Calculated properties

[LDA] beta-tantalum heminitride, +1.2% axial strain in the [1-100] direction: calculated bandgap = 0.00 eV [measured: unstrained Ta2N (phase not stated): band gap 0 eV (metallic, no gap)]
[HSE06] double perovskite strontium aluminum niobate, under biaxial strain of -3% in the (001) plane (remark: doubtful): hole effective mass (harmonic mean over directions) = 1.116 m_e
[rVV10] PtSe3SnTe3Zr in Cm: DOS within ~0.4 eV of EF = 0.300 states/eV per atom
[HSE06] SrLi6Zn4 intermetallic in P-6m2: DOS within ~0.4 eV of EF = 0.411 states/eV per atom
[GGA-PBEsol] titanium vanadium chromium nitride Ti3VCrN5 in R3m, under biaxial strain of +1% in the (0001) plane: DOS within ~0.2 eV of EF = 0.492 states/eV per atom, spin polarisation near the Fermi level = -0.22 %, highest spin magnetic moment among all atomic sites = 1.896 μB, strain energy Es = 3.148 meV per atom, average of the two in-plane principal stresses (tension taken as positive) = 5.554 GPa
[r²SCAN] ordered NiGe0.5Si0.5 in P21: lattice parameter along the a axis = 4.585 Å, b = 4.524 Å, unit-cell parameter c = 4.612 Å, D_calc = 7.575 g cm⁻³, mean nearest-neighbour distance = 2.357 Å, angle β between the conventional lattice vectors a and c = 91.35 deg
[rVV10] H4I4SeTe3Zr4 in R3m: wavenumber of the lowest-lying optical phonon at the Brillouin zone centre (negative if imaginary) = 82.22 1/cm
[MACE-MPA-0 (machine-learned potential)] AgO8P2Rh in C2/m, under biaxial strain of +2% in the (001) plane: volume = 13.3 Å³/atom
[r²SCAN] vanadium trichloride, two-dimensional (2D) nanosheet: ionization energy = 6.63 eV
[mBEEF] pyrite-type plumbic oxide, under biaxial strain of +1% in the (001) plane: strain energy Es = 1.246 meV per atom, average of the two in-plane principal stresses (tension taken as positive) = 1.763 GPa
[GGA-PBEsol] tantalum cobalt iridium germanide Ta2CoIrGe2 in Pmc21, under biaxial strain of +1.2% in the (100) plane: strain energy Es = 4.160 meV per atom, average of the two in-plane principal stresses (tension taken as positive) = 3.875 GPa
[r²SCAN] Mg2RhAl3 intermetallic in R-3m, 20 GPa: volume strain εV = -13.74 %
[GGA-PBEsol] Cu5Au2Al intermetallic in I4/mmm, lattice parameters set to Cu5Zn2Al values: compression modulus = 241 GPa
[LDA] scandium tin phosphide Sc3SnP2 in P63/mmc: DOS within ~0.4 eV of EF = 0.261 states/eV per atom
[PET-MAD-S 1.6 (machine-learned potential)] magnesium lead sulfide MgPb4S5 in R-3m, -1.5% axial strain in the [11-20] direction: strain energy Es = 0.983 meV per atom, stress along the uniaxial loading direction (positive for tension) = -0.859 GPa
[HISS] Fe7SnAl4 in P-3m1: net spin moment = 1.53 μB/atom